Mg3Y2Cu (space group P63/mmc), (10-10) surface, 10.2 Å film | SG4 (remark: doubtful: it includes the strain energy of another functional's geometry) | surface energy per unit area: 1.02 J/m^2
(10-10)-oriented Ca4RhAu3 surface (space group R-3m), 5.7 Å thick | MACE-MPA-0 (machine-learned potential) | surface energy per unit area: 0.62 J/m^2